First-principles data

HSE06-D3(BJ) on r2SCAN+rVV10 geometries predicts that a bilayer of GaSe-type GaInSe2 (Se-In-Ga-Se from the bottom) on ZrSe2 in AbC CaaC stacking (sites lettered from the bottom, anions in capitals, strained to a common lattice) (remark: not checked against measurements; sensitive to the layer spacing, which this method didn't relax) has an energy relative to AbC AbbA stacking of 126.90 meV per unit cell. r2SCAN+rVV10 gives a bilayer of GaSe-type Ga2SSe (S-Ga-Ga-Se from the bottom) on PtSe2 with its upper layer shifted 5/12 of the cell's long diagonal from AbC CaaC stacking (sites lettered bottom to top, anions in capitals, strained to a common lattice, AbC AbbA at 1/3) (remark: not checked against measurements) an energy relative to AbC AbbA stacking of 9.71 meV per unit cell, a perpendicular distance between facing atomic planes of neighbouring layers of 3.200 Å and a potential step (top vacuum minus bottom vacuum) of 336.7 mV.